DFT results

GGA-PBE predicts that α-AlAsO$_4$ (+1% biaxial strain in the (0001) plane) has an energy relative to the unstrained cell of 0.388 meV/atom and a mean in-plane stress, positive in tension of 0.599 GPa.

MACE-MPA-0 (machine-learned potential) predicts that ScIn$_3$O$_6$ (R3) (+0.8% biaxial strain in the (0001) plane) has an energy relative to the unstrained cell of 1.534 meV/atom and a mean in-plane stress, positive in tension of 2.368 GPa.